DFT results

crystal & space group & system & lab value & theory & ε(0) \\
\hline
ClRb & Pm-3m & +2% biaxial strain in the (111) plane & unstrained ClRb (NaCl type, Fm-3m): static permittivity = 5.2 & PBE & 10.5 \\
FHZn & F-43m & - & - & PBEsol & 36.5 \\